tetragonal HgCdTe2 (space group P-4m2) by r²SCAN => Fröhlich polaron binding energy E_p (hole) 9 meV, Fröhlich polaron binding energy E_p (electron) 3 meV
Cu2ZnO4 (space group R3m), at 600 K by r²SCAN => lattice thermal conductivity along the a axis 7.9 W m-1 K-1, κ_L,b 7.9 W m-1 K-1, κ_lat (c axis) 7.3 W m-1 K-1
monoclinic Ag2Al2Te3S (space group C2) by r2SCAN+rVV10 and r2SCAN => elastic stiffness C44 21.5 GPa, elastic stiffness C55 14.9 GPa, elastic stiffness C66 26.6 GPa, elastic stiffness C15 -8.8 GPa, elastic stiffness C25 1.9 GPa, elastic stiffness C35 3.2 GPa
γ-MoC (space group P-6m2), Mo 3d core level, reference: molybdenum, in space group 229 by r²SCAN => electron binding energy with the Fermi level taken as zero 227.87 eV, core-level binding energy shift -0.03 eV, initial-state CLS -0.14 eV, final-state contribution to the core-level shift 0.11 eV
trigonal NiRhAsO6 (space group P-31c), at 600 kelvin by r2SCAN+U => lattice thermal conductivity along the a axis 7.4 W m-1 K-1, κ_L,b 7.4 W m-1 K-1, κ_lat (c axis) 4.5 W m-1 K-1
cubic barium tin oxide (space group Pm-3m), electrons by HSE06 with spin–orbit coupling => absolute Seebeck coefficient S(T = 600 K) at doping level N = 1e+18 cm⁻³ -380 μV K⁻¹, absolute Seebeck coefficient S(T = 600 K) at doping level N = 1e+19 cm⁻³ -192 μV K⁻¹, absolute Seebeck coefficient S(T = 600 K) at doping level N = 1e+20 cm⁻³ -60 μV K⁻¹
hexagonal CaHgSn (space group P63mc) by r²SCAN => unscreened plasma energy ħω_pl 1.6 eV, root mean square electron velocity on the Fermi surface 0.44 ×10⁶ m/s, ω_log 8.9 meV, Allen–Dynes root-mean-square phonon frequency ω_2 12 meV, Eliashberg function moment 2∫ω α²F(ω) dω 28 meV², λ-weighted median phonon energy 8.6 meV
hexagonal Ru2B3 (space group P63/mmc) by r²SCAN => resistivity at room temperature with current parallel to a 4.3 μΩ-cm, c-axis resistivity at room temperature 8.3 μΩ-cm